| Crystal | Space group | Method | Result |
|---|---|---|---|
| NiFeRh2Zr8 | #90 | SG4 | mean density of states in a window of roughly ±0.4 eV centred on EF 1.221 states/eV per atom |
| SrCa2Al4O9 | R32 | r2SCAN meta-GGA | hole effective mass (harmonic mean over directions) 1.744 m0 |
| SnSrS2 | #166 | mBEEF | formation energy -1.3 eV atom⁻¹ |
| K2Ca2SbBi | P4mm | r2SCAN meta-GGA | average volume per atom 40 Å3/atom |